DFT results

When the (110) surface of Na4Li2SnO5 (I4mm) is calculated with r²SCAN+rVV10, the surface energy is 1.20 J/m2.

We ran VASP (PBEsol with hybrid band edges) on magnesium-doped GaAs containing 17 mol% AlAs, with a dopant concentration of 10^20.65 cm⁻³, grown at 900 °C and anion share 0.7 and found that its log10 of the holes per cm³ is 19.19, its log10 of the solubility per cm³ is 18.92 and its supersaturation is 0.368 eV.

When Cs₂CaF₄ (I4/mmm) is calculated with r²SCAN, the density is 4.23 g/cm³, the energy above competing phases is -2 meV/atom and the cohesive energy is 4.49 eV/atom.

We ran r²SCAN on Ca₃GeO₅ (P6₃mc) and found that its calculated least direct gap is 2.80 eV.

We ran HSE06 on TlSbF₈ (P-1) and found that its calculated least direct gap is 5.34 eV.

We ran PBE on CsTi₃S₆ (P-31m) and found that its formation energy is -1.45 eV/atom.

When the (001) facet of ScPt₃Ge (P4mm) is calculated with r²SCAN, the adsorption energy of whole CH4 in r2SCAN is -0.11 eV.

We ran r²SCAN+rVV10 on inverse perovskite Lu₃InN and found that its net magnetic moment is 0.00 μB/atom.